First-principles data

| formula | space group | case | theory | result |
|---|---|---|---|---|
| Ga₄CO₄ | I4̄ | +1% uniaxial strain along [110] | B1WC | calculated direct gap Eg,dir 3.357 eV |
| LiAlS₂ (lithium aluminum sulfide) | P4̄m2 | - | PBEsol | Hill-averaged shear modulus GH 20.46 GPa; E_Hill 54.24 GPa; stiffness matrix element C11 111.8 GPa; stiffness matrix element C12 16.20 GPa; stiffness matrix element C13 36.21 GPa |
| CuBiS₂ (copper bismuth sulfide) | R3̄m | - | AFQMC | E_coh per atom 3.325 eV atom⁻¹ |
| ZrTa2Nb3 | P4/mmm | - | optB86b-vdW | DOS within ~0.2 eV of EF 1.561 states/eV per atom |